{"formula": "monoclinic Na2PS3", "sg": "C2/m", "case": "neutral Na vacancy (site 2 of 2), 36 atoms per supercell", "xc": "DFT (PBEsol)", "average outward relaxation of the first-neighbor shell around the defect [Å]": 0.009, "maximum host-atom displacement [Å]": 0.254}
{"formula": "monoclinic Pb6SSe3Te2", "sg": "Pm", "case": "neutral antisite Se on the Pb sublattice (site 6 of 6), 24 atoms per supercell", "xc": "DFT (PBEsol)", "average outward relaxation of the first-neighbor shell around the defect [Å]": -0.086, "maximum host-atom displacement [Å]": 0.413}